Computed values

* MgPt4Pd4 (I4/mmm): MACE-MPA-0 (machine-learned potential) formation enthalpy -0.26 eV per atom
* Zr2Ni2InSb (I-42d): PET-OMat-S (machine-learned potential) formation enthalpy -0.61 eV per atom
* Ta2W2Mo (R-3m): DFT (r2SCAN) formation enthalpy -0.08 eV per atom
* Zr2AuC (Cmcm): hybrid DFT (HSE06) (remark: doubtful: it includes the strain energy of another functional's geometry) formation enthalpy -0.84 eV per atom
* CuAsSe (Pnma): DFT (r2SCAN) formation enthalpy -0.18 eV per atom
* PbRuO3 (P21/m): r2SCAN+D3(BJ) formation enthalpy -1.12 eV per atom
* Zr6VGa2 (P-62m): MACE-MPA-0 (machine-learned potential) formation enthalpy -0.26 eV per atom
* SrSnZnSb2 (Cmc21): DFT-LDA formation enthalpy -0.40 eV per atom
* BiGaO3 (Pnma): hybrid DFT (HSE06) formation enthalpy -1.45 eV per atom
* Hf3Pt2NiAl3 (P-62m): PET-OMat-S (machine-learned potential) formation enthalpy -0.91 eV per atom
* Rh2ZnGe (P4/mmm): DFT (PBEsol) formation enthalpy -0.50 eV per atom
* Ca4BiTe2Br (Cccm): TM (remark: doubtful: it includes the strain energy of another functional's geometry) formation enthalpy -1.52 eV per atom